Calculated properties

formula & space group & system & method & remark & result \\
\hline
La-doped wurtzite Zn₀.₆₇Mg₀.₃₃O with La on 4.17% of cation sites and charge-compensating vacancies on 2.08% of cation sites & - & stress-free, Zn₂₉Mg₁₆La₂O₄₈ SQS supercell, one configuration, monodomain & HSE06 & the same calculation in r2SCAN+rVV10 missed its lab check & piezoelectric strain constant d33 15.1 pm/V; piezoelectric strain constant d31 -6.2 pm/V; piezoelectric strain constant d15 -8.3 pm/V; clamped-film piezoelectric coefficient d33,f along c 8.56 pm/V \\
all-amorphous Al₂O₃-on-InGa₃Zn₂O₈ stack & - & O atom (bonded to 4 Al at 1.87 to 2.25 Å; 2.5 Å into the amorphous Al2O3 from the interface) in a stack & PBEsol ΔSCF on HSE06 geometries & atoms' shifts narrowly missed their lab check; one small model of the interface & O 1s BE shift (reference: mean peak position inside the amorphous Al₂O₃ film) 0.91 eV; initial-state O 1s CLS (vs. a-Al₂O₃ interior average) 1.19 eV; core-hole screening contribution to the O 1s shift with respect to the average line in the interior of the amorphous Al₂O₃ -0.28 eV \\
α-cristobalite SiO2(101) with 4.9 single silanols per nm² & - & reaction O-SiH2(NEt2)* + N2H4 → O-SiH2(NHNH2)* + HNEt2 (co-reactant's ligand exchange; following O-H* + SiH2(NEt2)2 → O-SiH2(NEt2)* + HNEt2; the grafted Si is bonded to one O of the surface), 1.63 nm² cell & HSE06-D3(BJ)//r²SCAN+rVV10 with a CCSD(T) cluster correction & not checked against measurements; the by-product is still bonded & relative energy of the adsorbed product state before desorption (separated reactants = 0) -0.05 eV; desorption energy E_des of the gaseous product 0.20 eV \\
tetragonal SrTiO₃ & - & vacancy-magnesium pair (V_O–Mg_Ti), charge 0, on the O site with 2 Ti at 1.96 Å and 4 Sr at 2.76 Å, atom: O with 1 Ti at 1.86 Å, 1 Mg at 1.99 Å and 4 Sr at 2.67 to 2.89 Å, 2.0 Å from the defect & r²SCAN ΔSCF & such values missed their lab check & O 1s XPS chemical shift vs. the equivalent site in the defect-free crystal -0.10 eV; O 1s core-level shift with respect to the site-averaged pristine bulk value -0.10 eV; initial-state O 1s binding-energy shift with respect to the corresponding site in the pristine crystal -0.23 eV; ΔEB(O 1s) due to final-state effects (vs. the same site in the pristine host) 0.13 eV \\
amorphous In-Ga oxide (In:Ga = 1:5) & - & O atom (neighbours Ga at 1.86 Å (which has 4 O), Ga at 1.93 Å (4 O), Ga at 1.94 Å (4 O); 2.1 Å from the defect) at an O vacancy (charge +2; the missing O was bonded to 3 Ga; nearest metals Ga at 2.0 Å, Ga at 2.2 Å, Ga at 2.3 Å, Ga at 3.2 Å and Ga at 3.9 Å), 1 eV broadening, energy scale calibrated to ZnO's measured peak & r²SCAN with half a core hole & not checked against measurements; a learned potential made the glass & O K-edge σ_abs at peak 1 of 2 1.08 Mb; oxygen K-edge photoabsorption cross section at peak 2 of 2 0.47 Mb \\
RuTi & No. 221 & vacancy-assisted silicon migration, Ru-site substitutional–vacancy pair, vacancy also on the Ru site & PBEsol on r²SCAN geometries & the same calculation in r2SCAN missed its lab check; a structure wasn't relaxed in its final electronic state; an upper bound & activation energy of diffusion at a fixed vacancy concentration 3.81 eV \\
N₂ adsorbed on a (110) molybdenum surface already carrying 2.3 ethylcyclopentadienyl ligands per square nanometer & - & surface cell area 1.75 nm² & rev-vdW-DF2 & this method missed its lab check on clean surfaces; the clean surface's cell may differ in width & change in E_ads with respect to the pristine surface (positive = less strongly bound) 0.24 eV \\
GaN(0001) with NH₂ on three of every four top Ga atoms and NH₃ on the fourth, with adsorbed NF₃ & - & intact molecule, surface coverage 0.95 nm^-2 & r²SCAN+rVV10 & the slab has an unscreened polarization field & net charge of the adsorbed species by Bader partitioning -0.02 e; vacuum energy level shift on adsorption 0.04 eV \\
interfacial Zn in coherently matched Ir(111)/Ru(0001) & - & one impurity atom per 0.77 nm², near-coincidence match of 1:1 surface cells, in-plane rotation 0°, misfit accommodated by straining the ruthenium 0.5% and 0.5% & r²SCAN & not checked against measurements; an idealized interface, with no sites tried inside the Ru; the conductor would break within itself first & free-surface segregation energy of a solute from a substitutional site in bulk Ir to the Ir fracture surface (negative if bound) -0.63 eV \\
ferroelectric Pca2_1 Hf₀.₅Zr₀.₅O₂(001) film sandwiched between Ta-terminated TaN(111) electrodes under short-circuit conditions & - & 8 cation planes thick, ordered alloy, rock-salt TaN strained to fit the film, abrupt single-domain model, polarization counted from cubic fluorite, with 1/2 H added for each outermost cation at its top interface, polarized toward the top interface, at the interface that the polarization points toward & r²SCAN+rVV10 & not checked against measurements; an electrode reconstructed & number of contacts from film H to electrode Ta, normalized by interface area 3.8 per nm²; min. contact length (film H to electrode Ta) 1.81 Å; mean contact distance between the film's hydrogen and the electrode's tantalum atoms 1.86 Å; number of contacts from film O to electrode Ta, normalized by interface area 11.4 per nm²; min. contact length (film O to electrode Ta) 2.01 Å; mean contact distance between the film's oxygen and the electrode's tantalum atoms 2.15 Å \\
amorphous oxide of In and Zn in the atomic ratio 1:3 & - & O atom (bonded to 1 In and 3 Zn; 3.35 Å from the defect) (the lower in coupling of 2 such) at an O vacancy holding one H (charge -1; as H on metal; the missing O was bonded to 1 In and 3 Zn; nearest metals Zn at 1.5 Å, Zn at 1.9 Å, In at 2.2 Å, Zn at 2.7 Å and Zn at 2.9 Å) & r²SCAN & such values missed their lab check; a learned potential made the glass; it may ionize in a larger cell; metals trap two of the electrons, and in HSE06 such forms are almost never as stable as charge +1 & NQCC C_Q for ¹⁷O -2.83 MHz; η (EFG) 0.75 \\
clean Ge(100)-p(2×2) with buckled dimers & - & band of the C-H stretch of CH2 bonded to C and N (the higher in wavenumber of 2 such; one mode per cell) at the reacting site after the step Hf(NEtMe)4 → Hf(NEtMe)3* + NEtMe*, cell area 1.3 nm² & PBEsol & another conformer than in r2SCAN+rVV10; the product may have lower forms & harmonic wavenumber 2931 1/cm \\
180° (010) wall between ferroelectric domains of Pca21 orthorhombic ZrO₂ & - & tetragonal distortion pattern preserved, polar layers aligned, strain perpendicular to the polar axis of 0% along a and -3% along b & HSE06 on r²SCAN+rVV10 geometries & not checked against measurements & Em of the whole wall for one step, with O retained in its cation tetrahedron 17.5 mJ/m² \\
monoclinic HfO₂ & No. 14 & copper-strontium pair (Cuᵢ–Sr_Hf), defect charge 0, electron spin 1/2, point symmetry ~C1 & HSE06 & - & total spin population on the Cu atoms 0.63 electrons; total spin population on the Hf atoms -0.01 electrons; total spin population on the O atoms 0.38 electrons; total spin population on the Sr atoms 0.00 electrons \\
sodium interstitial in amorphous Ta₅₀Si₂₀N₃₀ & - & atom relaxed after insertion at the largest voids, unweighted mean over sites & PBEsol on r²SCAN geometries & the same calculation in r2SCAN missed its lab check; a learned potential made the glass; some hops don't start from their lowest state; an estimate, as the glass settled further at some sites; single hops understate the barrier to diffusion & solution energy at the saddle point of the lowest-barrier hop, relative to bulk Na 3.42 eV \\
Ni & No. 225 & self-supporting film (orientation (100), thickness 1.73 nm), 10 atomic layers thick, [001] transport direction, T = 300 K & RPBE on rescaled PBEsol geometries & not checked against measurements; a lower magnetic state may have been missed & width-normalised ballistic conductance for a chemical potential shift of -0.2 eV 33.0 G₀/nm; width-normalised ballistic conductance for a chemical potential shift of -0.1 eV 34.0 G₀/nm; width-normalised ballistic conductance for a chemical potential shift of +0.1 eV 33.9 G₀/nm; width-normalised ballistic conductance for a chemical potential shift of +0.2 eV 28.1 G₀/nm \\
reaction NiCl2* + SiI3* → NiCl* + SiClI3* on Ni/Si-terminated NiSi(010) (axes b < a < c) & - & - & rev-vdW-DF2 & this method missed its lab check; an adsorbate has partly split; a reactant or product has no intact minimum; further bonds break past the saddle & E_act vs. separately adsorbed reactants 0.27 eV \\
TiN & No. 225 & vacancy-assisted osmium migration, N-site substitutional–vacancy pair, vacancy also on the N site & PBEsol on r²SCAN geometries & not checked against measurements; activation energies built on it missed their lab check & migration energy for three-dimensional diffusion 2.46 eV; maximum saddle-point energy of the dopant-moving jumps, with the lowest dopant–vacancy pair as zero 0.55 eV \\
the reaction SiHCl3* → SiHCl2* + Cl* on Si-terminated tetragonal MoSi2(112) precovered with 6.5 Br per nm² & - & 1.24 nm² cell & rev-vdW-DF2 & this method missed its lab check on clean surfaces' barriers; the surface itself rearranges; the layer rearranges into a lower form than its reference; the layer has a lower arrangement that the search missed; the barrier may be too high, as the path starts above the reactants' lowest state; counts from the reactant's rearranged layer; the top may be too high, as its layer is in a higher form than the reactant's & forward barrier Ea,fwd, referenced to the adsorbed reactant 2.16 eV \\
monoclinic Ga₂O₃ & - & rhenium-on-gallium substitution, charge +3, spin 1/2, on the Ga site with 6 O at a mean 2.00 Å, about Cs symmetry, nucleus: Ga with 4 O at 1.81 to 1.94 Å, 3.53 Å from the atom with the most spin, mean of 2 alike & r²SCAN on HSE06 geometries & the isotropic part lacks core polarization; in a test radical the isotropic part was over 25% off the all-electron value & A_iso(⁶⁹Ga) 12.1 MHz; anisotropic part (A∥ − a_iso)/2 of the ⁶⁹Ga hyperfine interaction 1.03 MHz \\
gas-phase ligand exchange Pt(MeCp)(CH3)3 + SiH(CH3)3 → PtH(MeCp)(CH3)2 + Si(CH3)4 & - & - & transition-state theory with Eckart tunneling on PW6B95-D3(BJ)//ωB97X-D3(BJ) & not checked against measurements; part of the path wasn't followed, so the barrier may be higher; a far lower saddle may exist; another path may be far faster & log₁₀ of the rate coefficient in cm³ molecule⁻¹ s⁻¹ at 100 °C in the high-pressure limit -42.4; log₁₀ of the rate coefficient in cm³ molecule⁻¹ s⁻¹ at 200 °C in the high-pressure limit -36.9; log₁₀ of the rate coefficient in cm³ molecule⁻¹ s⁻¹ at 300 °C in the high-pressure limit -33.3; log₁₀ of the rate coefficient in cm³ molecule⁻¹ s⁻¹ at 400 °C in the high-pressure limit -30.7 \\
product complex for the gas-phase ligand-exchange reaction MoO₂(CH₃)Br + Al(CH₃)₃ → MoO₂(CH₃)₂ + Al(CH₃)₂Br & - & singlet spin state & PBE0-D3(BJ)//ωB97X-D3(BJ) & not checked against measurements & enthalpy relative to the separated reactants at 298 K -152.1 kJ mol⁻¹ \\
pristine β-Si₃N₄(0001) & - & C atom (in C6H18N3Si; bonded to 3 H and N; C-N 1.50 Å; one of 4 alike) of reacted SiH(NMe2)3 (split into C6H18N3Si (on N and Si) and H (on N)), coverage 0.67 × 10¹⁴ cm⁻² & HSE06 ΔSCF on r²SCAN+rVV10 geometries & not checked against measurements; the surface is metastable, as it has a lower form; other products may be lower & C 1s BE shift relative to C coordinated to 3 H and one N in tris(dimethylamino)silane (TDMAS) vapor 0.12 eV \\
vacancy-compensated Sr-doped Hf₀.₂₅Zr₀.₇₅O₂ in the antipolar Pbca structure, 6.25% Sr on cation sites, 3.12% V_O on O sites & - & no applied stress, one SQS realization with cell contents Zr₂₃Hf₇Sr₂O₆₂ & r²SCAN+rVV10 & not checked against measurements & total energy relative to the ferroelectric orthorhombic phase (Pca21) -21.2 meV per formula unit \\